{"formula": "Mg₄Rh₂PdAu", "sg": "R3̄m, no. 166", "xc": "r2SCAN meta-GGA", "average atomic basin volume of magnesium from Bader analysis [Å³]": 5.3, "average atomic basin volume of rhodium from Bader analysis [Å³]": 25.0, "average atomic basin volume of palladium from Bader analysis [Å³]": 24.9, "average atomic basin volume of gold from Bader analysis [Å³]": 27.1}
{"formula": "TlAgScCl₅", "sg": "C2/c, no. 15", "xc": "r²SCAN+rVV10", "Cl 3p orbital occupancy per atom": 5.5, "Cl 3p-band center vs. VBM (occupied states) [eV]": -2.36}
{"formula": "C25H20N2O8", "sg": "P1", "xc": "r²SCAN+rVV10", "a-axis hole effective mass [m_0]": 1.4, "m_h* along b [m_0]": 6.2}
{"formula": "Ba₂RhAgN", "sg": "P4/mmm, no. 123", "xc": "r²SCAN+rVV10", "B_0 [GPa]": 64}
{"formula": "Mg₃Nb₂O₈", "sg": "Cmce, no. 64", "xc": "r²SCAN + spin-orbit coupling", "magnitude of the valence-band spin splitting [meV]": 0.00, "VB spin-splitting coefficient α [eV Å]": 0.00, "CB spin splitting [meV]": 0.00, "conduction band spin splitting parameter α_c [eV Å]": 0.00}
{"formula": "Sc₃Pu(BO₃)₄", "sg": "C2, no. 5", "xc": "r2SCAN meta-GGA", "VB1–VB2 splitting in the spin channel of the VBM [eV]": 0.14, "splitting between the highest spin-up and highest spin-down valence states [eV]": 2.34}
{"formula": "PbNi₂GeO₆", "sg": "R3, no. 146", "xc": "r²SCAN+U", "average electron effective mass [m_0]": 0.29}
{"formula": "Ca₈Cr₃N₈", "sg": "C2/m, no. 12", "xc": "r2SCAN meta-GGA", "resistivity–mean free path product along the worst axis [×10⁻¹⁶ Ω m²]": 140, "transport spin polarization [%]": 100}